DFT results

At the PBEsol ΔSCF on HSE06 geometries level, an N atom (bonded to 4 Ga at 1.94 to 1.97 Å; 5.1 Å from the defect's centre; 1.0 Å into the Al0.25Ga0.75N from the interface at the Ga face (0001) of GaN) at an N vacancy (charge +1; 6.1 Å into the Al0.25Ga0.75N from the interface at the Ga face (0001) of GaN) in a stack of pseudomorphic Al0.25Ga0.75N on GaN(0001) (remark: atoms' shifts narrowly missed their lab check; one small model of the interface; the alloy is an ordered stand-in; includes this model's interface dipole) shows a N 1s BE shift (reference: mean line position inside defect-free GaN) of 0.34 eV, an initial-state (IS) core-level shift ΔE$_{IS}$ of N 1s, with the mean binding energy inside the defect-free GaN taken as zero of 0.36 eV and a N 1s core-level shift due to final-state screening, measured from the interior average of the GaN with the defect absent of -0.02 eV.
According to RPBE ΔSCF on r2SCAN+rVV10 geometries, a surface Ru atom (bonded to O and 9 Ru, and to Mo of the adsorbate; 1.1 Å below the adsorbate-free surface's top heavy atom) beside intact adsorbed Mo(C6H6)2 on Ru(0001), with a quarter layer of O in hcp hollows (2×2) (coverage 0.99 per nm²) (remark: its lab check passed, but had no case like this; partly dissociated, with a bond stretched by over 18%; at best metastable, as a reacted form is lower; a bond of the surface opens) has a Ru 3d5/2 BE (vs. E$_{F}$, one-point calibration to experiment) of 280.00 eV and a Ru 3d5/2 relative binding energy (substrate line set to zero) of 0.00 eV.
According to transition-state theory on HSE06-D3(BJ)//r2SCAN+rVV10, the reaction Ga(CH3)2* + H* → GaCH3* + CH4(g) (elimination from an adsorbed fragment; the group's CH3 leaves with the other site's H) at two bonded surface atoms (In-H and N-Ga(CH3)2) on InN (10$\bar{1}$0) surface, otherwise clean (1.61 nm² supercell) (remark: not checked against measurements; a carrier lies partly on the slab's underside; the surface rearranged as it relaxed) has a log10 of k in 1/s for the activated step at a temperature of 400 °C of -1.8, a log10 of k in 1/s for the activated step at a temperature of 550 °C of 0.9 and a log10 of k in 1/s for the activated step at a temperature of 700 °C of 2.8.
According to RPBE on r2SCAN geometries, vacancy-mediated migration of gold in NbSi$_{2}$ (niobium disilicide) [P6$_{2}$22, no. 180] (Nb-substitutional, in a pair with V_Nb, rich limits at Δμ$_{i}$ = 0 or zero vacancy formation energy, whichever is reached first, without other compounds) (remark: the same calculation in r2SCAN missed its lab check; an upper bound; diffusion in real samples may be far faster) has an activation energy for diffusion including vacancy formation in the niobium-rich limit of 8.10 eV and an activation energy for diffusion including vacancy formation in the silicon-rich limit of 6.52 eV.
According to r2SCAN+rVV10, polar orthorhombic (Pca21) HfO$_{2}$ with Lu on 6.25% of the cation sites and compensating vacancies on 1.56% of the O sites ((111) film, -2% biaxial strain, Hf$_{30}$Lu$_{2}$O$_{63}$ SQS cell, homogeneous polarization switching via Pbcm with O crossing the cation planes) has a transition-state cell volume normalised by the number of cation sites of 32.06 Å3 and a calculated E$_{g}$ (at the transition state) of 3.36 eV.
According to ωB97M-V/SMD//B3LYP-D4, the transition state in the aqueous cleavage of the Si-C bond of Si(OH)3-C6H5 (a cluster model of a low-k film, as made or after a plasma) by water (3 further explicit waters, in pure water, direct path with no adduct; at this point: Si-O forms, Si-C breaks and 4 H transfers) has a WBI(Si–C_leaving) of 0.41, an intrinsic atomic orbital (IAO) charge on the Si center of 1.80 e, a charge of the departing C atom in the intrinsic atomic orbital basis of -0.46 e and a Wiberg bond order of the Si–O bond being formed of 0.57.
At the optB88-vdW//rev-vdW-DF2 level, MoCl$_{4}$ on tetragonal MoSi$_{2}$(112), Si-terminated, precovered with N(CH$_{3}$)$_{2}$ (4.0 nm⁻²) (supercell area of 1.24 nm²) (remark: a rough estimate, and no saddle; the path's top lies elsewhere) shows an E$_{pen}$ through the adlayer (relative to the gas phase) of 0.11 eV.
At the optB88-vdW//rev-vdW-DF2 level, the reaction Al(N(CH$_{3}$)$_{2}$)3* + ZrBr$_{4}$* → Al(N(CH$_{3}$)$_{2}$)3Br* + ZrBr$_{3}$* on Al-terminated D023-ZrAl$_{3}$(110) (remark: this method puts whole depositions too far uphill) shows a ΔE$_{rxn}$ (species adsorbed separately) of 0.78 eV.